Calculated properties

Task: estimate the rev-vdW-DF2 result for the band of the Hf-O stretch of O bonded to Hf and Mo (mixed with the skeletal bend at Mo bonded to five O; the lower in wavenumber of 2 such; 3 modes per cell) at the reacting site after the step O-MoO2Cl* + H2O → O-MoO2(OH)* + HCl (earlier: MoO2Cl2 binds at O-H and loses Cl as HCl) on hydroxylated monoclinic HfO2(-111), with 2.3 terminal OH and 2.3 bridging OH per nm² (1.3 nm² cell) (remark: such values missed their lab check in r2SCAN+rVV10; the product may have lower forms; less sure, as it couples to atoms that were held).
Answer: harmonic wavenumber (intensity-weighted mean) 359 cm-1

Task: estimate the vdW-DF2 result for Ti(OiPr)4 adsorbed on bare Al(111) (not dissociated, surface concentration 0.69E14 cm-2).
Answer: shortest bond from adsorbate O to surface Al 1.86 Å

Q: What does RPBE on r2SCAN+rVV10 geometries give for a shorted capacitor of polar (Pca21) Hf0.5Zr0.5O2 (001) between HfN(110) electrodes (8 cation planes thick, ordered alloy, rock-salt HfN strained to fit the film, abrupt single-domain model, polarization counted from cubic fluorite) (remark: not checked against measurements; the electrode is strained by up to 5.1%; a band edge may be pinned at the Fermi level)?
A: The out-of-plane electric field in the film (negative if it opposes the polarization) is -2.8 MV/cm.

Q: What does CCSD(T)//ωB97X-D3(BJ) give for gaseous SnMe3(GeH3) (name: (germyl)trimethyltin) (remark: not checked against measurements)?
A: The vertical ionization energy is 9.21 eV and the adiabatic ionization energy is 8.33 eV.

Q: What does GGA-PBEsol give for the band of the O-C stretch of CH3 bonded to O (mixed with the Si-O stretch of O bonded to C and Si; 3 modes per cell) at the reacting site after the step O-H* + Si(nPr)(OMe)3 → O-Si(OMe)3* + C3H8 on amorphous SiO2 with 4.1 OH/nm² (in-plane cell area of 1.5 nm²) (remark: one small patch, and a learned potential made the glass; the product may have lower forms)?
A: The mean length of the stretching bonds is 1.431 Å.

Task: estimate the r²SCAN result for cleavage on the (100) plane of Si2N2O [Cmc21] (sinoite structure, axes c < b < a, a cut that shares one atomic plane's atoms between the two sides, with O outermost on both sides) (remark: this cut was chosen for its relaxed work, and a flat one may break fewer bonds; on a k-mesh that may miss the band edges).
Answer: calculated band gap (at a rigid opening of 0.15 Å) 5.57 eV, calculated band gap (at a rigid opening of 0.3 Å) 5.40 eV, calculated band gap (at a rigid opening of 0.45 Å) 5.04 eV, calculated band gap (at a rigid opening of 0.6 Å) 4.45 eV, calculated band gap (at a rigid opening of 0.8 Å) 3.50 eV and calculated band gap (at a rigid opening of 1.05 Å) 2.34 eV

Task: estimate the PBEsol on r2SCAN geometries result for vacancy-assisted Rh migration in hexagonal tantalum nitride TaN [P-6m2] (Ta-site substitutional–vacancy pair, vacancy also on the Ta site) (remark: not checked against measurements; activation energies built on it missed their lab check).
Answer: migration barrier (within the (001) plane) 3.74 eV, upper bound on the migration barrier (in all three dimensions) 4.32 eV and top of the highest hop in which the guest moves (above the lowest guest-vacancy pair) 3.12 eV

Q: What does harmonic transition-state theory on rev-vdW-DF2 give for the reaction Ti(N(CH3)2)2Cl2* → Ti(N(CH3)2)2Cl* + Cl* on Al-terminated γ-TiAl(110) precovered with 6.6 H per nm² (1.37 nm² cell) (remark: this method missed its lab check on clean surfaces' barriers; counts from the reactant's rearranged layer; may be too fast, as any rise to the separated fragments isn't counted)?
A: The log10 of the reaction probability per collision from the gas (300 °C, if the layer doesn't block it) is 0.0.